Computed values

Within HSE06, SrPb2I2Br4 (Pm) (remark: doubtful: it includes the strain energy of another functional's geometry) is found to have a SrPb$_{2}$Br$_{6}$–SrPb$_{2}$I$_{6}$ mixing energy (R-3m endmembers as reference) of 12.52 meV atom⁻¹.